Calculated properties

organosilicate glass (SiCOH) with CH3/Si = 1 (Si22C22O33H66 model), one Ne atom, most favorable site in one cell, center to nearest glass atom 2.65 Å before insertion, shortest contact after insertion 2.66 Å for Ne–H | PBE0-D3(BJ) on r2SCAN+rVV10 geometries (remark: not checked against measurements; the glass is a bond-switching model) | energy of solution from the gas phase (negative if energetically favourable) -0.08 eV
Ta (#229), Cu interstitial (Cu_i) | r²SCAN (remark: not checked against measurements) | dissolution energy of Cu, referenced to bulk Cu 3.43 eV
Ir interstitial in a-HfO2, +2 charge state, Fermi level at the middle of the gap, averaged over supercells using the most stable site in each | r2SCAN+rVV10 on r2SCAN geometries (remark: not checked against measurements; a learned potential made the glass; the glass settled further in some cells) | E_sol (ref. bulk Ir) 3.38 eV | solution energy relative to a free Ir atom -4.19 eV
organosilicate glass (SiCOH) with 25% of its bridges as Si-CH2-Si (Si32C16O48H32 model), one CH4 molecule, lowest-energy interstitial site of one cell, centre 2.5 Å from the nearest pristine host atom, shortest nonbonded contact H···H 2.32 Å | rev-vdW-DF2 on r2SCAN+rVV10 geometries (remark: not checked against measurements; the glass is a bond-switching model) | energy of solution from the gas phase (negative if energetically favourable) -0.27 eV
extra Zn atom in low-density amorphous SiO2, +1 charge state, Fermi level at the middle of the gap, averaged over supercells using the most stable site in each | DD-PBE0 on r2SCAN geometries (remark: not checked against measurements; the glass is a bond-switching model) | solution energy relative to a free Zn atom 0.19 eV
non-crystalline Si2N2O, one H2 molecule, most favorable site in one cell, center to nearest glass atom 2.44 Å before insertion, shortest contact after insertion 2.21 Å for H–O | PBE0-D3(BJ) on r2SCAN+rVV10 geometries (remark: not checked against measurements; a learned potential made the glass) | energy of solution from the gas phase (negative if energetically favourable) -0.04 eV
WC (#187), substitutional Ru impurity at the C site (Ru_C), Δμ_i ≤ 0 and vacancy E_f ≥ 0 as the only bounds on the rich limits, no limits from other compounds | PBEsol on r2SCAN geometries (remark: not checked against measurements) | solution energy of Ru under W-rich conditions, relative to bulk Ru 7.43 eV | solution energy of Ru under C-rich conditions, relative to bulk Ru 7.92 eV
RuAl (Pm-3m), Fe on Al's site, rich limits set by the pure elements or spontaneous vacancies, ignoring other compounds | optB86b-vdW on r2SCAN geometries (remark: not checked against measurements) | solution energy of Fe under Ru-rich conditions, relative to bulk Fe 0.08 eV | solution energy of Fe under Al-rich conditions, relative to bulk Fe 1.34 eV
TaSi2 (#180), Co interstitial (Co_i) | r²SCAN (remark: not checked against measurements) | dissolution energy of Co, referenced to bulk Co 1.30 eV
interstitial Ba atom in OSG (SiCOH) with two methyl groups per three Si atoms, charge 0 e, most stable site in each amorphous cell, cell-averaged | HSE06 on r2SCAN geometries (remark: not checked against measurements; the glass is a bond-switching model) | solution energy relative to a free Ba atom -1.49 eV
a-SiOCN containing 11 at.% H (Si40O40N18C10H14 cell), one CO2 molecule, most favorable site in one cell, center to nearest glass atom 2.89 Å before insertion, shortest contact after insertion 2.57 Å for O–H | r2SCAN on r2SCAN+rVV10 geometries (remark: not checked against measurements; the glass is a bond-switching model; for the intact gas, which may also react with the glass) | energy of solution from the gas phase (negative if energetically favourable) -0.23 eV
an extra Mg atom in hydrogenated amorphous silicon carbonitride (SiCN:H) with 39% H, charge +1, Fermi level at mid-gap, mean over cells' lowest sites | PBEsol on r2SCAN geometries (remark: not checked against measurements; the glass is a bond-switching model; charge or spin leaves the guest in some cells; the glass settled further in some cells) | E_sol (ref. bulk Mg) 1.27 eV | solution energy relative to a free Mg atom -0.45 eV